formula  symmetry  method  remark  result  measured
monoclinic BiF8Ta  P21/m  r2SCAN+rVV10  -  maximum phonon frequency 727 cm^-1; frequency of the uppermost LO branch as q → 0 727 cm^-1; average phonon wavenumber 268 cm^-1; Debye temperature from the mean phonon frequency 514 K; largest phonon band gap 55 cm^-1; ZPVE 49.8 meV atom⁻¹  -
RbOH·H2O  Cmc21  r2SCAN  -  maximum phonon frequency 3705 cm^-1; average phonon wavenumber 943 cm^-1; Debye temperature from the mean phonon frequency 1808 K; largest phonon band gap 875 cm^-1; ZPVE 175.3 meV atom⁻¹; isochoric specific heat capacity (298 K) 0.676 J/(g K)  -
rhombohedral F6ScW  R-3  r2SCAN+U  -  maximum phonon frequency 654 cm^-1; frequency of the uppermost LO branch as q → 0 654 cm^-1; average phonon wavenumber 275 cm^-1; Debye temperature from the mean phonon frequency 528 K; largest phonon band gap 73 cm^-1; ZPVE 51.2 meV atom⁻¹  -
monoclinic CuInMg2Se4  Cm  r2SCAN+rVV10  may be too low, without LO-TO splitting  maximum phonon frequency 334 cm^-1  -
triclinic Co3F8Ni  P1  r2SCAN+U  -  maximum phonon frequency 647 cm^-1; frequency of the uppermost LO branch as q → 0 646 cm^-1; average phonon wavenumber 259 cm^-1; Debye temperature from the mean phonon frequency 498 K; largest phonon band gap 65 cm^-1; ZPVE 48.2 meV atom⁻¹  -
monoclinic LiNa3O6Pb2  C2/m  r2SCAN  -  maximum phonon frequency 552 cm^-1; frequency of the uppermost LO branch as q → 0 552 cm^-1; average phonon wavenumber 279 cm^-1; Debye temperature from the mean phonon frequency 535 K; largest phonon band gap 0 cm^-1; ZPVE 51.8 meV atom⁻¹  -
monoclinic CrO5Pb2  C2/m  r2SCAN  -  maximum phonon frequency 956 cm^-1; frequency of the uppermost LO branch as q → 0 956 cm^-1; average phonon wavenumber 317 cm^-1; Debye temperature from the mean phonon frequency 609 K; largest phonon band gap 373 cm^-1; ZPVE 59.0 meV atom⁻¹  -
rhombohedral CrInO6Sr3  R-3c  r2SCAN+U  -  maximum phonon frequency 597 cm^-1; average phonon wavenumber 295 cm^-1; Debye temperature from the mean phonon frequency 565 K; largest phonon band gap 0 cm^-1; ZPVE 54.8 meV atom⁻¹; isochoric specific heat capacity (298 K) 0.432 J/(g K)  -
NaCl-type SbY  -  r2SCAN+rVV10  -  maximum phonon frequency 193 cm^-1; average phonon wavenumber 127 cm^-1; Debye temperature from the mean phonon frequency 243 K; largest phonon band gap 0 cm^-1; ZPVE 23.6 meV atom⁻¹; isochoric specific heat capacity (298 K) 0.229 J/(g K)  -
RhSb3S8  R-3m  r2SCAN+rVV10  -  maximum phonon frequency 351 cm^-1; average phonon wavenumber 198 cm^-1; Debye temperature from the mean phonon frequency 379 K; largest phonon band gap 0 cm^-1; ZPVE 36.8 meV atom⁻¹; isochoric specific heat capacity (298 K) 0.379 J/(g K)  -
rhombohedral InS  R3m  r2SCAN+rVV10  -  maximum phonon frequency 324 cm^-1; frequency of the uppermost LO branch as q → 0 316 cm^-1; average phonon wavenumber 183 cm^-1; Debye temperature from the mean phonon frequency 351 K; largest phonon band gap 91 cm^-1; ZPVE 34.0 meV atom⁻¹  -
Cs2KCrF6  Fm-3m  r2SCAN+U  -  maximum phonon frequency 560 cm^-1; frequency of the uppermost LO branch as q → 0 560 cm^-1; average phonon wavenumber 218 cm^-1; Debye temperature from the mean phonon frequency 419 K; largest phonon band gap 120 cm^-1; ZPVE 40.6 meV atom⁻¹  -
monoclinic Ba4OSn2  P21/m  r2SCAN  may be too low, without LO-TO splitting  maximum phonon frequency 333 cm^-1  -
BaZn2(BO3)2  P212121  r2SCAN  -  maximum phonon frequency 1410 cm^-1; frequency of the uppermost LO branch as q → 0 1410 cm^-1; average phonon wavenumber 469 cm^-1; Debye temperature from the mean phonon frequency 900 K; largest phonon band gap 216 cm^-1; ZPVE 87.2 meV atom⁻¹  -
triclinic O3W  -  r2SCAN  -  maximum phonon frequency 1075 cm^-1; average phonon wavenumber 405 cm^-1; Debye temperature from the mean phonon frequency 776 K; largest phonon band gap 115 cm^-1; ZPVE 75.3 meV atom⁻¹; isochoric specific heat capacity (298 K) 0.312 J/(g K)  O3W (phase not stated): Debye temperature = 380 K (1 to 55 K, calorimetric, heat capacity)
orthorhombic Bi2CaF11  Ibam  r2SCAN  has imaginary modes; may be too low, without LO-TO splitting  maximum phonon frequency 542 cm^-1  -
rhombohedral CsNdTe2  R-3m  r2SCAN+rVV10  -  maximum phonon frequency 160 cm^-1; frequency of the uppermost LO branch as q → 0 160 cm^-1; average phonon wavenumber 84 cm^-1; Debye temperature from the mean phonon frequency 161 K; largest phonon band gap 0 cm^-1; ZPVE 15.6 meV atom⁻¹  -
monoclinic GaInLa2O6  P21/c  r2SCAN  -  maximum phonon frequency 651 cm^-1; average phonon wavenumber 298 cm^-1; Debye temperature from the mean phonon frequency 571 K; largest phonon band gap 23 cm^-1; ZPVE 55.4 meV atom⁻¹; isochoric specific heat capacity (298 K) 0.367 J/(g K)  -
monoclinic AgGaS3Zn  Cm  r2SCAN  -  maximum phonon frequency 409 cm^-1; frequency of the uppermost LO branch as q → 0 409 cm^-1; average phonon wavenumber 200 cm^-1; Debye temperature from the mean phonon frequency 383 K; largest phonon band gap 13 cm^-1; ZPVE 37.2 meV atom⁻¹  -
monoclinic BeLiN  P21/c  r2SCAN  -  maximum phonon frequency 1145 cm^-1; frequency of the uppermost LO branch as q → 0 1145 cm^-1; average phonon wavenumber 547 cm^-1; Debye temperature from the mean phonon frequency 1050 K; largest phonon band gap 0 cm^-1; ZPVE 101.8 meV atom⁻¹  -
cubic CaI8Na6  Fm-3m  r2SCAN+rVV10  -  maximum phonon frequency 205 cm^-1; frequency of the uppermost LO branch as q → 0 205 cm^-1; average phonon wavenumber 98 cm^-1; Debye temperature from the mean phonon frequency 187 K; largest phonon band gap 30 cm^-1; ZPVE 18.2 meV atom⁻¹  -
orthorhombic In2IrO6  Pnnm  r2SCAN  may be too low, without LO-TO splitting  maximum phonon frequency 742 cm^-1  -
orthorhombic BeCdS2  Pmc21  r2SCAN  -  maximum phonon frequency 610 cm^-1; frequency of the uppermost LO branch as q → 0 610 cm^-1; average phonon wavenumber 272 cm^-1; Debye temperature from the mean phonon frequency 522 K; largest phonon band gap 47 cm^-1; ZPVE 50.6 meV atom⁻¹  -
triclinic GeK2Se3  P-1  r2SCAN+rVV10  -  maximum phonon frequency 334 cm^-1; frequency of the uppermost LO branch as q → 0 334 cm^-1; average phonon wavenumber 129 cm^-1; Debye temperature from the mean phonon frequency 247 K; largest phonon band gap 34 cm^-1; ZPVE 24.0 meV atom⁻¹  -